Ta1 Ti1 W2 (space group Fm-3m) was studied in r2SCAN meta-GGA, where its electron-phonon mass enhancement parameter λ equals 0.753 and its electronic MFP λe (T = 300 K) equals 4.417 nm. Within RPA@PBEsol, MoSi2-type AlAu2 (remark: doubtful: it includes the strain energy of another functional's geometry) is found to have a formation energy from the elements of -0.33 eV/atom. Experimentally, AlAu2 (phase not stated) has a formation enthalpy of -25 kcal/mol (298 K). Within DFT (PBEsol), Fe1 Rh2 Ta1 (space group P4/mmm) is found to have a lowest zone-center optical phonon frequency (negative if imaginary) of 139.6 cm⁻¹. CuAu-ordered CuAlSe2 (space group P-4m2) was studied in DFT-LDA, where its formation energy from the elements equals -0.51 eV/atom. Within MACE-MPA-0 (machine-learned potential), orthorhombic ZnSiN2 (space group Pna21) is found to have a V/N of 10.6 Å^3/atom. Within PET-MAD-S 1.6 (machine-learned potential), Hg5Cu (space group P4/mmm) is found to have a formation energy from the elements of 0.11 eV/atom. Within optB88-vdW, Ge1 Pb3 Se4 (space group R-3m) (keeping the Pb3SnSe4 lattice) is found to have a calculated band gap of 0.28 eV. Within HSE06 hybrid DFT, Cs2 S4 Sn1 Th1 (space group P2/m) is found to have a V/N of 31.6 Å^3/atom. Within GAM, P3 Pb1 Sb1 Sn2 Zn1 (space group P1) (+1% (100) biaxial strain, out-of-plane dimension fixed) (remark: without LO-TO splitting) is found to have an ω_max(Γ) of 306 cm⁻¹. Within r2SCAN meta-GGA, Ba2 Cu1 Ni1 O4 (space group C2/m) ((001) plane strained biaxially by -2%) (remark: without LO-TO splitting) is found to have an ω_max(Γ) of 585 cm⁻¹. TaNbN2 (space group Pmc21) was studied in PET-OMAD-S (machine-learned potential), where its V/N equals 12.7 Å^3/atom. NiZnTe (space group F-43m) was studied in PET-OMat-S (machine-learned potential), where its Voigt–Reuss–Hill shear modulus equals 22.44 GPa, its E_VRH equals 62.16 GPa, its C11 equals 123.1 GPa, its C12 equals 73.67 GPa, its C44 equals 21.03 GPa and its νH equals 0.385. Within r2SCAN meta-GGA, Co3 Ir1 Si4 (space group R3) is found to have a Voigt–Reuss–Hill shear modulus of 108.9 GPa, an E_VRH of 285.2 GPa, a C11 of 388.1 GPa, a C12 of 173.6 GPa, a C13 of 173.8 GPa and a C33 of 433.4 GPa. Within DFT (PBEsol), Ba1 H1 Mg1 P1 (space group P6_3mc) ((0001) plane strained biaxially by -2%) is found to have a V/N of 21.8 Å^3/atom. K1 O4 Ta1 Tl2 (space group Cm) ((001) plane strained biaxially by -1.5%) was studied in AK13, where its ⟨ε∞⟩ equals 3.528 and its direction-averaged n(0) equals 1.878. Nb1 O6 Sb1 Sr1 (space group P312) was studied in r2SCAN meta-GGA, where its formation energy from the elements equals -2.61 eV/atom. Within r2SCAN meta-GGA, Cu1 Ni5 (space group P4/mmm) is found to have a net spin moment of 0.57 μ_B/atom. Hg4 S1 Se2 Te1 (space group Pmm2) was studied in Stillinger-Weber (force field), where its bulk modulus B equals 51 GPa. Within DFT (PBEsol), Ge3 Pb1 Si8 (space group P3m1) (remark: without LO-TO splitting) is found to have an ω_max(Γ) of 469 cm⁻¹. Within GFN1-xTB (tight binding), Ge5 Sn3 (space group Cm) is found to have a ΔE_mix vs. P63/mmc Ge and P63/mmc Sn of -177.3 meV per atom. Within PET-OMat-S+D3(BJ) (machine-learned potential), Ga1 S1 Sb1 Se3 (space group P1) is found to have a Voigt–Reuss–Hill shear modulus of 16.79 GPa, an E_VRH of 39.91 GPa, a νH of 0.189, a polycrystalline P-wave velocity of 3.026 km s⁻¹, a speed of sound (shear waves, polycrystal) of 1.875 km s⁻¹ and a θD from the mean sound velocity of 206.0 K. Ba1 Ca2 Te3 (space group P-3m1) was studied in DD-r2SCANH, where its calculated band gap equals 2.55 eV. Within DFT (PBEsol), C1 N4 Ti2 (space group P-3m1) (keeping the Hf2CN4 lattice) is found to have a calculated band gap of 0.76 eV. Within PET-OMAD-S (machine-learned potential), Al1 Ga1 In2 Se4 (space group I-42m) is found to have a V/N of 24.7 Å^3/atom.